Simulation summary

With r²SCAN, we obtain for V2CrNi (P4/mmm) an absolute value of eQV_zz/h at the chromium nucleus of 9.60 MHz, a highest NQR transition frequency for Cr of 4.80 MHz, a nickel electric field gradient (V<sub>zz</sub>) of 1.62 ×10²¹ V/m², a (V<sub>xx</sub> − V<sub>yy</sub>)/V<sub>zz</sub> at the Ni site of 0.00, an absolute value of eQV_zz/h at the nickel nucleus of 6.33 MHz and a highest NQR transition frequency for Ni of 3.17 MHz.
With r²SCAN, we obtain for Ca<sub>4</sub>Al<sub>6</sub>O<sub>12</sub>(SO<sub>4</sub>) (I-4) a density of states effective mass for electrons of 0.51 m_0, an effective density of states in the conduction band at 300 K of 9.3e+18 per cm³, a spacing of the two lowest CBs of 2.14 eV, an effective hole mass of 14 m_0, a density-of-states mass m<sub>d</sub>* for holes of 15 m_0 and an effective valence band density of states (300 K) of 1.4e+21 per cm³.
With r²SCAN, we obtain for Cs2RbSn2F7 (C2/m) a m*<sub>h</sub>,b of 1.6 m_0, a valence-band hole effective mass at an angle of 23° to a of 1.9 m_0 and a m*<sub>h</sub> (2° off [101]) of 3.3 m_0.
With r²SCAN, we obtain for Y6Si2SeS3 (C2/m) a L* of 63, a CIE 1976 a* coordinate of 3, a CIELAB b* of 1 and a CIELAB chroma C* of 3.